DFT results

Task: estimate the r2SCAN result for CaMgNH (space group Pmmn).
Answer: mass per unit volume 2.36 g/cc and energy of cohesion 3.61 eV per atom

Task: estimate the r2SCAN result for Sc3TaN4 (space group Cmmm, no. 65).
Answer: mass per unit volume 7.01 g/cc, ΔE vs. competing phases 35 meV/atom, energy of cohesion 6.90 eV per atom and N(E_F) 0.21 per eV per atom

Task: estimate the Boltzmann transport at a constant relaxation time (r²SCAN's bands fitted to HSE06's, with spin-orbit coupling) result for Se3S (space group P3121, no. 152) (temperature: 600, bands: hse06, doping: 19).
Answer: n-type Seebeck coefficient S (10¹⁹ cm⁻³, 600 K, CRTA) -383 μV/K, electron conductivity effective mass at 600 K and a carrier concentration of 10¹⁹ cm⁻³ 0.55 m_e, N_v*K* for 10¹⁹ electrons/cm³ at T = 600 K 2.4, (S²σ)_max for electron doping (CRTA, τ = 10 fs, T = 600 K) 26.1 μW/(cm K²), doping-optimised n-type power factor along the most favourable axis at 600 K for a 10 fs scattering time 41.6 μW/(cm K²) and thermoelectric power factor (PF) anisotropy ratio, best/worst axis, with electron doping optimized for the best axis (T = 600 K) 2.3

Task: estimate the r2SCAN result for Al10Si21As9 (space group P-4m2, no. 115).
Answer: volume 21.5 Å3/atom

Task: estimate the r²SCAN+rVV10 result for the (100) NaGeTaO5 surface (space group C2/c, no. 15).
Answer: surface energy γ 1.24 J/m²

Q: What does r2SCAN give for BiSb3 (space group P2/m)?
A: The elastic shear modulus is 19 GPa and the E-modulus is 47 GPa.

Q: What does r2SCAN give for Y5ZnSb4 (space group I4/m)?
A: The largest atom-resolved magnetic moment is 0.37 μ_B, the saturation magnetization is 0.00 T, the abs((N_↑ − N_↓)/(N_↑ + N_↓)) at E_F is 0.00 % and the min(E_non-FM) − E_FM is -11 meV per magnetic atom.

Task: estimate the perturbation theory (r²SCAN) result for half-Heusler LuNiSb (space group F-43m, no. 216).
Answer: electronic contribution to the dielectric constant as entered in AMSET 16.8

Q: What does r²SCAN+rVV10 give for Ba2Nb5O9 (space group P4/mmm, no. 123)?
A: The mass per unit volume is 6.91 g/cc, the ΔE vs. competing phases is -10 meV/atom, the energy of cohesion is 6.88 eV per atom and the N(E_F) is 0.14 per eV per atom.

Q: What does HSE06 give for GaHfNbO6 (space group P42nm)?
A: The computed band gap is 3.83 eV.

Task: estimate the r²SCAN+rVV10 result for CdI2-type silicon disulfide.
Answer: elastic shear modulus 32 GPa and E-modulus 79 GPa

Q: What does perturbation theory (r²SCAN) give for Zn13Sb10 (space group C2, no. 5) (temperature: 600, bands: hse06, carriers: holes, doping: 19)?
A: The electronic contribution to the dielectric constant as entered in AMSET is 25.2.

Q: What does r2SCAN give for the (01-15) NaGa2As2 surface (space group R-3m, no. 166)?
A: The WF is 4.02 eV.

Task: estimate the r2SCAN result for ErCoB4 (space group Cmmm, no. 65).
Answer: elastic shear modulus 185 GPa and E-modulus 424 GPa

Q: What does r2SCAN give for V3PtN (space group Pm-3m, no. 221)?
A: The mass per unit volume is 9.82 g/cc, the ΔE vs. competing phases is -2 meV/atom, the energy of cohesion is 5.83 eV per atom and the N(E_F) is 0.37 per eV per atom.

Task: estimate the r2SCAN result for the (101) V2Ir2Ge9 surface (space group Imm2, no. 44) (remark: may be polar).
Answer: surface energy γ 1.36 J/m²